With DFT-PBEsol, we obtain for IrO2 (P42/mnm, tetragonal) a volumetric mass density of 11.84 g/cm3, a nearest-neighbor distance averaged over all atoms of 1.950 Å, a lattice parameter along the a axis of 4.467 Å, a length of lattice vector c of 3.151 Å and a mean distance between the iridium site and the 6 closest atoms of 1.974 Å. In the lab, it shows a density of 11.66 g/cm³ (tetragonal) and a = 4.49, c = 3.14 Å (rutile).
Calculations on NiAuAl (I-4m2, tetragonal) with DFT-PBE yield a volumetric mass density of 9.141 g/cm3, a nearest-neighbor distance averaged over all atoms of 2.573 Å, a lattice parameter along the a axis of 4.431 Å, a length of lattice vector c of 5.229 Å and a mean distance between the gold site and the 8 closest atoms of 2.573 Å.
Calculations on AlRh2 (I4/mmm, tetragonal) with DFT-PBEsol yield a volumetric mass density of 9.529 g/cm3, a nearest-neighbor distance averaged over all atoms of 2.537 Å, a lattice parameter along the a axis of 2.867 Å, a length of lattice vector c of 9.870 Å and a mean distance between the rhodium site and the 14 closest atoms of 2.796 Å.
Calculations on Ga4AlP2Sb3 (R3m) with DFT (LDA) yield a volumetric mass density of 4.944 g/cm3, a nearest-neighbor distance averaged over all atoms of 2.458 Å, a lattice parameter along the a axis of 4.111 Å, a length of lattice vector c of 50.47 Å and a mean distance between the antimony site and the 4 closest atoms of 2.581 Å.